Calculated properties

p(2×2) asymmetric-dimer reconstruction of clean Si(100), Cl atom (in ClSi; bonded to Si) of reacted SiCl2 (split into ClSi (on Si) and Cl (on Si)), coverage 0.85 per nm²
functional: PBEsol ΔSCF on r2SCAN+rVV10 geometries
remark: not checked against measurements; other products may be lower
chemical shift ΔEb of the chlorine 2p3/2 binding energy relative to chlorine bonded to silicon in SiCl₂ vapour: -1.89 eV

uncovered (110) face of molybdenum, Cl atom (bonded to 3 Mo of the surface; one of 3 alike) of reacted Si(nPr)Cl3 (split into C3H7Si (on Mo) and 3 × Cl (on Mo)), coverage 0.89 per nm²
functional: RPBE ΔSCF on r2SCAN+rVV10 geometries
remark: not checked against measurements; other products may be lower
core-level Cl 2p3/2 binding-energy shift (relative to Cl bonded to Si in gaseous Si(nPr)Cl3, after adding the adsorbate-free surface's work function): -2.30 eV

amorphous Al2O3 with 7.2 OH per nm², Cl atom (in CH3Cl2Si; bonded to Si; one of 2 alike) of reacted SiMeCl3 (split into CH3Cl2Si (on O) and Cl (with no bond to the surface)), coverage 0.90 per nm²
functional: HSE06 ΔSCF on r2SCAN+rVV10 geometries
remark: not checked against measurements; one small patch, and a learned potential made the glass; the surface is metastable, as it has a lower form; other products may be lower
core-level Cl 2p3/2 binding-energy shift (relative to Cl bonded to Si in gaseous SiMeCl3): -1.22 eV

TiN(111) with a mixed O/OH termination (O:OH = 2:1) filling all sites of the next N layer, Cl atom (bonded to Zr; accepting an H bond from O; one of 4 alike) of intact adsorbed ZrCl4, coverage 1.08 per nm²
functional: r2SCAN ΔSCF on r2SCAN+rVV10 geometries
remark: not checked against measurements; an idealized termination
Cl 2p3/2 core-level shift (CLS) from Cl bound to Zr in gas-phase ZrCl₄ after conversion to the vacuum scale by adding the adsorbate-free surface's work function: -3.98 eV
initial-state contribution to the chlorine 2p3/2 chemical shift from chlorine bonded to zirconium in ZrCl₄ vapour, corrected by adding the adsorbate-free substrate's work function: -2.40 eV
final-state contribution to the Cl 2p3/2 core-level shift relative to Cl bonded to Zr in gas-phase ZrCl₄, with the work function of the adsorbate-free surface added: -1.58 eV

α-quartz SiO₂(0001) with a geminal silanol surface concentration of 9.7 × 10¹⁴ cm⁻², Cl atom (bonded to Hf; one of 4 alike) of intact adsorbed HfCl4, coverage 0.70 per nm²
functional: HSE06 ΔSCF on r2SCAN+rVV10 geometries
remark: not checked against measurements
chemical shift ΔEb of the chlorine 2p3/2 binding energy relative to chlorine bonded to hafnium in HfCl₄ vapour: -1.95 eV

pristine (101) facet of anatase TiO₂, Cl atom (bonded to Ti of the surface) of the adsorbed product of the step MoO2Cl2 → MoO2Cl* + Cl*, coverage 0.86 per nm²
functional: r2SCAN ΔSCF on r2SCAN+rVV10 geometries
remark: not checked against measurements; the product may have lower forms
chemical shift ΔEb of the chlorine 2p3/2 binding energy relative to chlorine bonded to molybdenum in MoO₂Cl₂ vapour: -3.39 eV
initial-state term of ΔEB(Cl 2p3/2) relative to Cl attached to Mo in MoO₂Cl₂ gas: -1.78 eV
Cl 2p3/2 final-state shift (screening part only) vs. Mo-bonded Cl in MoO₂Cl₂(g): -1.61 eV

bare Ru(0001), Cl atom (bonded to Si, and to Ru of the surface; one of 3 alike) of intact adsorbed SiHCl3, coverage 0.99 per nm²
functional: PBEsol ΔSCF on r2SCAN+rVV10 geometries
remark: not checked against measurements; at best metastable, as a reacted form is lower
Cl 2p3/2 core-level shift (CLS) from Cl bound to Si in gas-phase SiHCl₃ after conversion to the vacuum scale by adding the adsorbate-free surface's work function: -0.84 eV

bare (010) surface of NiSi (space group Pnma, b < a and b < c), Cl atom (bonded to Al, and to Si of the surface) of intact adsorbed AlCl3, coverage 0.89 per nm²
functional: RPBE ΔSCF on r2SCAN+rVV10 geometries
remark: not checked against measurements; the thin slab distorts; the surface is metastable, as it has a lower form
Cl 2p3/2 core-level shift (CLS) from Cl bound to Al in gas-phase AlCl₃ after conversion to the vacuum scale by adding the adsorbate-free surface's work function: -2.33 eV

clean NiAl(110) slab, Cl atom (bonded to B, and to Al of the surface; one of 2 alike) of intact adsorbed BCl3, coverage 1.08 per nm²
functional: PBEsol ΔSCF on r2SCAN+rVV10 geometries
remark: not checked against measurements
Cl 2p3/2 core-level shift (CLS) from Cl bound to B in gas-phase BCl₃ after conversion to the vacuum scale by adding the adsorbate-free surface's work function: -2.95 eV

bare a-InGaZnO₄ surface, Cl atom (bonded to 2 Zn of the surface) of reacted HCl (split into Cl (on Zn) and H (on O)), coverage 0.86 per nm²
functional: HSE06 ΔSCF on r2SCAN+rVV10 geometries
remark: not checked against measurements; one small patch, and a learned potential made the glass; other products may be lower
chemical shift ΔEb of the chlorine 2p3/2 binding energy relative to chlorine bonded to hydrogen in HCl vapour: -2.81 eV

bare W(110), Cl atom (bonded to H, and to W of the surface) of intact adsorbed HCl, coverage 0.88 per nm²
functional: PBEsol ΔSCF on r2SCAN+rVV10 geometries
remark: not checked against measurements; at best metastable, as a reacted form is lower
Cl 2p3/2 core-level shift (CLS) from Cl bound to H in gas-phase HCl after conversion to the vacuum scale by adding the adsorbate-free surface's work function: -1.79 eV

clean RuAl(110) slab, Cl atom (bonded to Mo, and to Ru of the surface; one of 4 alike) of intact adsorbed MoCl5, coverage 1.00 per nm²
functional: PBEsol ΔSCF on r2SCAN+rVV10 geometries
remark: not checked against measurements; at best metastable, as a reacted form is lower
Cl 2p3/2 core-level shift (CLS) from Cl bound to H in gas-phase HCl after conversion to the vacuum scale by adding the adsorbate-free surface's work function: -4.15 eV